Calculations on SnHg2STe2 (P3m1, #156) with DFT (PBEsol) yield a density of states within about 0.2 eV of the Fermi level of 0.073 states/eV per atom, a shear modulus (Hill average) of 11.96 GPa, a Young's modulus (Hill average) of 32.13 GPa, an elastic constant C11 of 66.74 GPa, an elastic constant C12 of 44.24 GPa and an elastic constant C13 of 14.97 GPa.